formula, symmetry, functional, E_f [eV atom⁻¹]
DyRu2Si2, I4/mmm, GGA-PBE, -0.90
NaSiH3, Pnma, r²SCAN, -0.10
Hf2Zr2In, Cmmm, r²SCAN, -0.20
CaCu4P2, P4_2/mnm, r²SCAN, -0.51
Yb5Ge3, P6_3/mcm, r²SCAN, -0.77
Tb2Rh3Si, R-3m, r²SCAN, -1.03
K4BeP2, R-3m, r²SCAN, -0.52
TaOs, P4/nmm, GGA-PBE, -0.22
KIr2Cd3In6, P6/mmm, r²SCAN, -0.22
GdNiIr4, P-6m2, r²SCAN, -0.39
LaBeB, P6_3/mmc, r²SCAN, 0.03
NaBa2LuO2(O2)2, C2, r²SCAN, -2.36
SbAsTe2I2, C2/m, r2SCAN+rVV10, -0.19
Li4Mo5O10, P-1, r²SCAN, -2.06
Li2HgS2, I4/mmm, GGA-PBEsol, -0.86
YbAuSb, P6_3mc, r²SCAN, -0.91